AlCl2* + CuCl* -> AlCl3* + Cu* on Al/Cu-terminated η2 CuAl (001) (lattice parameters b < c < a) / r2SCAN+rVV10//rev-vdW-DF2 (remark: the same calculation in rev-vdW-DF2 missed its lab check; the saddle is only one stage's, and another may be higher; DFT didn't follow the whole path) / ΔE‡ from the separately adsorbed reactants: 0.35 eV